Simulation summary

At the PBEsol on HSE06 geometries level, a N substitutional on O adjacent to a Nb substitutional on Hf in monoclinic hafnium oxide (P21/c) (charge +1, spin 1/2, on the O site with 3 Hf at a mean 2.08 Å, about C1 symmetry, nucleus: Nb with 6 O at 1.92 to 2.20 Å and 1 N at 2.01 Å, part of the defect, 2.01 Å from the atom with the most spin) (remark: not checked against measurements; this charge is never the stable one; the sign means little, as η is near 1) shows a quadrupole coupling eQVzz/h of ⁹³Nb of 54.3 MHz.

At the HSE06 hybrid DFT level, a F substitutional on O adjacent to a Nb substitutional on Zr in monoclinic zirconia (P21/c) (charge 0, spin 1, on the O site with 3 Zr at a mean 2.09 Å, about C1 symmetry, nucleus: Nb with 6 O at 2.09 to 2.28 Å and 1 F at 2.22 Å, part of the defect and with the most spin) (remark: not checked against measurements) shows a quadrupole coupling eQVzz/h of ⁹³Nb of -47.0 MHz and a field-gradient asymmetry η of 0.10.